Ni(cyclo[CCHCHCHCH])(CH2CHCH2)* → Ni(CH2CHCH2)* + cyclo[CCHCHCHCH]* on the Al/Ni-terminated NiAl(110) surface was studied in optB88-vdW//rev-vdW-DF2 (remark: the same calculation in rev-vdW-DF2 missed its lab check), where its E_a from the adsorbed reactant equals 0.62 eV. Within DFT-r2SCAN, a Zn atom (bonded to 3 O; to 4 O without the defect; 1.92 Å from the defect) at an O vacancy (charge 0; the missing O was bonded to 4 Zn; nearest metals Zn at 1.4 Å, Zn at 1.9 Å, Zn at 1.9 Å, Ga at 3.3 Å and Zn at 3.5 Å) in amorphous Ga-Zn-O with Ga:Zn = 1:5 (remark: such values missed their lab check; a learned potential made the glass) is found to have a ⁶⁷Zn quadrupole coupling constant (C_Q) of 9.5 MHz and an EFG asymmetry parameter η of 0.36.